DFT results

h-BN (P63/mmc), carbon-hydrogen pair (C_N–H_i), at the measured lattice, charge 0, atom: B with 2 N at 1.44 Å and 1 C at 1.52 Å, 1.5 Å from the defect
functional: DFT-r2SCAN
B Bader charge q (ground state): 2.13 e
shift in the QTAIM atomic charge of B from its value in the defect-free crystal: -0.09 e